Crystal & Space group & Functional & Remark & Result \\
\hline
(103)-oriented tetragonal LiGaSi2N4 surface & I-4, #82 & DFT (r2SCAN) & may be polar & surface energy 2.81 J m⁻² \\
wolframite-type MgWO4 & P2/c & DFT (r2SCAN) & - & electron band mass 2.98 m₀ \\
Zr3Si5 on Si, 1/3 Zn in plane 1, doped to 3 × 10²⁰ cm⁻³ & - & DFT-PBEsol & - & separation work 2.81 J m⁻²; depth of the Fermi energy within the bands of the slab itself 0.00 eV \\
(11-20)-oriented WC-type ZrSe surface & P-6m2, #187 & DFT (r2SCAN) & - & surface energy 1.54 J m⁻² \\